With PBEsol, we obtain for TiCa₂GeN₄ (I-4) an electron effective mass m* of 1.01 m0. With PBEsol, we obtain for LaSbO4 (Pbcn) an electron effective mass m* of 0.55 m0. With PBE, we obtain for Ga₃InCd₂O₈ (R-3m) an electron effective mass m* of 0.17 m0. With PBEsol, we obtain for Al₂GaInO₆ (R3) an electron effective mass m* of 0.31 m0. Calculations on Sr₂RbKCl₆ (Cmmm) with PBE+D3(BJ)+SOC yield an electron effective mass m* of 0.44 m0. Calculations on Zn₂Cd₃MgO₆ (P3m1) with PBE+D3(BJ) yield an electron effective mass m* of 0.16 m0. With r²SCAN, we obtain for Sn₂SiGe₃N₈ (Pm) an electron effective mass m* of 0.25 m0. Calculations on Cs2AgAuO2 (Fmmm) with PBE+D3(BJ) yield an electron effective mass m* of 0.44 m0. Calculations on AlGa₄PAs₄ (Imm2) with r2SCAN+D4 yield an electron effective mass m* of 0.09 m0. Calculations on Mg₄Cd₄Se₃Te₅ (Pm) with PW91 yield an electron effective mass m* of 0.13 m0. With SCAN, we obtain for ordered AlP₀.₄As₀.₆ (I-4m2) (remark: doubtful) an electron effective mass m* of 0.37 m0. With r²SCAN, we obtain for VTaMgO₆ (Amm2) (remark: doubtful) an electron effective mass m* of 2.58 m0.